compound & symmetry & theory & result \\
\hline
orthorhombic ordered Ta0.5Nb0.5B & #38 & r²SCAN & Re εr at 633 nm wavelength -0.40; imaginary part of the dielectric constant at a wavelength of 633 nm 22 \\
monoclinic Y3Pt4Ga7 & #12 & r²SCAN & shortest Pt–Ga distance 2.52 angstrom; shortest Y–Pt distance 2.99 angstrom; shortest Y–Ga distance 3.00 angstrom \\